First-principles data

crystal, symmetry, case, measured, functional, result
As2LaPd2, "I4/mmm, No. 139", -, -, r²SCAN+SOC, mean density of states in a window of roughly ±0.4 eV centred on EF 0.312 states/eV per atom
O2Ti(B), -, "(100)-oriented surface, 5.8 Å thick", "TiO2 (rutile, P42/mnm): mean surface energy 2.2 J/m² (anhydrous surface)", r2SCAN, surface energy γ 0.5 J m-2